## (allyl)(cyclopentadienyl)palladium adsorbed on bare Cu(111), molecular adsorption, coverage 1.14 nm⁻²
r2SCAN+rVV10 results
remark: partly dissociated, with a bond stretched by over 18%
shortest bond length between an Pd atom of the adsorbate and an Cu atom of the surface: 2.45 angstrom
shortest bond length between an C atom of the adsorbate and an Cu atom of the surface: 2.09 angstrom
largest Δr(Pd–C) upon adsorption: 2.590 angstrom
largest change in C-C bond length on adsorption: 0.040 angstrom
largest Δr(C–H) upon adsorption: 0.012 angstrom